Computed values

Calculations on the reaction Rh(acac)(cod)* → Rh(acac)* + cod* on Rh(111) precovered with 5.1 H per nm² (1.57 nm² cell, acac: acetylacetonate, cod: 1,5-cyclooctadiene) with optB88-vdW//rev-vdW-DF2 (remark: the same calculation in rev-vdW-DF2 missed its lab check on clean surfaces' barriers; the clean surface's value is doubtful; only an estimate, as no saddle converged; it binds differently on the clean surface) yield a change in transition-state energy from the clean surface, with both energies relative to the gas of 0.20 eV.

Calculations on the reaction Ru(CH3C(CH)CHC(CH2)CH3)* → Ru* + CH3C(CH)CHC(CH2)CH3* on Ru(10-15) precovered with 13.3 O per nm² (1.35 nm² cell) with RPBE//rev-vdW-DF2 (remark: the layer rearranges into a higher form than its reference, and a lower one may exist; the search may have missed a lower arrangement of the layer; the clean surface was searched harder than the layer; it binds differently on the clean surface) yield a change in transition-state energy from the clean surface, with both energies relative to the gas of 6.92 eV.